First-principles data

formula & space group & case & functional & VBM depth below vacuum [eV] \\
\hline
sodium antimonide (NaSb) & P21/c & (100)-oriented surface & r²SCAN+rVV10 & 3.57 \\
YCuS2 & Pnma & (101) surface & r2SCAN & 5.04 \\
BeB2C2 (100) & Pnnm & - & r2SCAN & 4.99 \\
Li2Pb2S3 & C2/m & (20-1) surface & r2SCAN & 4.27 \\
BaZnSb2Te5 (011) & Cmcm & - & r2SCAN & 4.64 \\
cesium copper hafnium sulfide (CsCuHfS3) & P21/m & (100)-oriented surface & r2SCAN & 1.21 \\
Sr3C4Te (112) & C2/m & - & r²SCAN+rVV10 & 4.40 \\
NaInS2 & R-3m & (10-14) surface & r2SCAN & 5.62 \\
BaSb2Te4 (10-1) & P21/c & - & r2SCAN & 4.58 \\
intermetallic Cs6MgSn8 (111) & Pa-3 & - & r2SCAN & 2.55 \\
Be4SiN4 (011) & Pmma & - & r2SCAN & 4.36 \\
YAgOTe (102) & P4/nmm & - & r2SCAN & 4.00 \\
wadsleyite (Mg2SiO4) & - & (001)-oriented surface & r2SCAN & 6.95 \\
CdMnGeO4 (100) & Pnma & - & r²SCAN+U+rVV10 & 5.09 \\
mercury tin sulfide (Hg2SnS4) & P-42m & (001)-oriented surface & r²SCAN+rVV10 & 6.21 \\
ZnReCl6 & P-31c & (0001) surface & r²SCAN+rVV10 & 6.93 \\
Rb2SrTc2O5F2 (001) & I4/mmm & - & r2SCAN & 1.58 \\
orthorhombic Bi2SiO5 (310) & Cmc21 & - & r2SCAN & 6.10 \\
potassium sodium antimonide (KNa2Sb) & Pmmn & (101)-oriented surface & r2SCAN & 2.57 \\
CsCN (11-20) & R3m & - & r2SCAN & 5.99 \\
intermetallic Cs2AuBi (100) & Cmcm & - & r2SCAN & 1.59 \\
sodium cadmium sulfide (Na2Cd3S6) & P-4m2 & (001)-oriented surface & r²SCAN+rVV10 & 4.07 \\
PbBr2 & Fm-3m & (111) surface & r2SCAN & 7.24 \\
ε-FeO(OH) & - & (010)-oriented surface & r²SCAN+U & 5.34 \\